Ge2Bi2Te5 [Cm, #8], -1.6% biaxial strain in the (001) plane
functional: PET-OMat-S (machine-learned potential)
average volume per atom: 33.4 Å3/atom

NbMoS4 [P-6m2, #187], +1.5% biaxial strain in the (0001) plane
functional: r²SCAN+SOC
mean density of states in a window of roughly ±0.2 eV centred on E_F: 0.435 states/eV per atom

LiLaZn4Ge4 [P4mm, #99]
functional: MACE-MPA-0 (machine-learned potential)
remark: without LO-TO splitting
maximum zone-center phonon frequency (no LO-TO splitting): 224 cm-1

ZrNbMn [Imma], +0.8% uniaxial strain along [001]
functional: SevenNet-0 (machine-learned potential)
remark: doubtful: it relaxed to a cell whose proportions differ from the given one's by over 8%
average volume per atom: 17.3 Å3/atom

TiInN2 [C2/m, #12], +1% uniaxial strain along [010], other dimensions held
functional: MACE-MPA-0 (machine-learned potential)
strain energy: 1.181 meV per atom
σ (uniaxial, tension positive): 3.252 GPa

Ca5V2BiO10 [P1, #1]
functional: PBE+U
magnetic moment per atom: 0.17 Bohr magnetons per atom

SrGa2TiO6 [R32, #155]
functional: r2SCAN
ρ: 5.586 g/cm3
average nearest-neighbor distance: 1.933 Å
lattice parameter a: 5.353 Å
length of lattice vector c: 13.33 Å
average Ga-site bond length (6 nearest neighbors): 1.997 Å

TiWAl6 [Cmmm, #65]
functional: PBEsol+SOC
remark: doubtful: it includes the strain energy of another functional's geometry
formation enthalpy: -0.29 eV/atom